Calculated properties

GdBi17As6Te17S (space group #1) was studied in r²SCAN+rVV10 (remark: the magnetic order is undecided), where its magnetic moment equals 0.17 μB/atom.

AcAl3 (space group #194) was studied in DFT (r2SCAN), where its magnetic moment equals 0.00 μB/atom.

Within DFT (r2SCAN), Sr(HF2)2 (space group #70) is found to have a magnetic moment of 0.00 μB/atom.

Within r²SCAN+rVV10, PbF3 (space group #67) is found to have a magnetic moment of 0.00 μB/atom.